TM predicts that Au₅Cd (P6̄2m) (remark: doubtful: it includes the strain energy of another functional's geometry) has a formation energy of -0.09 eV/atom.
r2SCAN+D3(BJ) gives Rb₂PBr₅ (I4mm) (remark: doubtful: it includes the strain energy of another functional's geometry) a formation energy of -1.36 eV/atom.